First-principles data

formula, space group, method, remark, result
K₄CaPu₃O₁₂, Im3̄m, r2SCAN+U, -, magnetic polarization J 0.23 T
CuGa₂Cl₈ (copper(II) tetrachlorogallate), P2₁/c, r2SCAN+rVV10 shifted to the HSE06 gap, -, refractive index at 589 nm in a direction 31° from the a axis 1.75; refractive index n along [010] at λ = 589 nm 1.78; refractive index at 589 nm at 34° to the c axis 1.84
Sr₃ScAl₂O₈, C2/c, HSE06, -, largest absolute integrated magnetization in any O atomic sphere 0.41 μ_B
PrMnSi, P4/nmm, r2SCAN, -, maximum ρλ over the transport axes 52.6 ×10⁻¹⁶ Ω m²; transport spin polarization Pt 4 %
Ti4SnC3, P63/mmc, r2SCAN, "metallic, and in good metals electrons carry most of the heat", electronic part of the thermal conductivity at 300 K derived from the electrical resistivity via the W–F law 35 W/(m K); B/G 1.35; longitudinal sound velocity 8.00 km/s; shear wave velocity 4.88 km/s; average elastic wave velocity vm 5.39 km/s; Debye temperature (ΘD) 692 K; minimal lattice thermal conductivity (k_min) 1.8 W/(m K)
SrAl₂S₄ (strontium thioaluminate), Cccm, r2SCAN, -, shear elastic modulus 25.2 GPa; Young's modulus E 62.5 GPa; Poisson's ratio 0.24; theoretical density 2.70 g/cc; K 38.5 GPa; universal anisotropy 0.59
CaCuAu, P6̄m2, r2SCAN, -, calcium electric field gradient (Vzz) -1.01 ×10²¹ V/m²; Ca-site field-gradient asymmetry parameter 0.00; Ca quadrupolar coupling constant CQ (absolute value) 0.996 MHz; max. NQR freq. (Ca) 0.213 MHz; copper electric field gradient (Vzz) 5.00 ×10²¹ V/m²; Cu-site field-gradient asymmetry parameter 0.00
Ti₄Mo₂C₃P₃, C2/c, r2SCAN, -, shortest Mo–C distance 2.12 angstrom; shortest Ti–C distance 2.13 angstrom; shortest Ti–P distance 2.48 angstrom
Cu₂PSe₃, Imm2, r2SCAN, -, "free-carrier plasma frequency 2.87 eV; square root of the mean-square Fermi velocity 4.75 ×10⁵ m/s; resistivity–mean free path product (ρλ) 42.1 ×10⁻¹⁶ Ω m²; ωp,min 0.91 eV; maximum Drude plasma frequency 4.80 eV; resistivity–mean free path product along the best axis 18.2 ×10⁻¹⁶ Ω m²"
RbCmO₂, R3̄m, r2SCAN shifted to the HSE06 gap, -, direct absorption onset at α = 1 μm⁻¹ 3.86 eV; calculated E_onset − Eg 0.07 eV; direct absorption onset at α = 10 μm⁻¹ 4.37 eV; direct absorption coefficient at 589 nm 0.00 per μm; maximum theoretical PV efficiency for a 0.5-micrometer-thick absorber (direct absorption only) 0.2 %
Li2MgPd2In2, R-3m, r2SCAN, -, "L* 86; a* -2; color parameter b* 29; CIE 1976 a,b chroma 29"
ZnIn₂Se₃S, P1, r2SCAN+rVV10, -, zinc electric field gradient (Vzz) -0.94 ×10²¹ V/m²; Zn-site field-gradient asymmetry parameter 0.46; Zn quadrupolar coupling constant CQ (absolute value) 2.76 MHz; max. NQR freq. (Zn) 0.797 MHz; sulfur electric field gradient (Vzz) -8.90 ×10²¹ V/m²; S-site field-gradient asymmetry parameter 0.35